## tetragonal (P42/nmc) phase of ZrO2 doped with Sr on 3.12% of cation sites, with 1.56% of the O sites vacant for charge compensation, epitaxially strained to the (111) plane of the polar phase at +1% biaxial strain, in its own lowest-energy orientation, single Zr31SrO63 SQS
DFT-PBEsol results
remark: not checked against measurements; the tetragonal cell has distorted in this method
short lattice constant of the pseudocubic cell: 5.105 angstrom
median of the three pseudocubic lattice parameters: 5.110 angstrom
pseudocubic long-axis length: 5.209 angstrom